First-principles data

formula; symmetry; theory; result
CsNaTe; P4/nmm; r2SCAN; "ρ 3.86 g/cm^3; formation energy ΔEcp relative to the most competing phases -56 meV/atom; cohesive energy 2.58 eV/atom"
NaAlGe₂O₆ clinopyroxene; -; PBE; magnetization M 0.00 μB/atom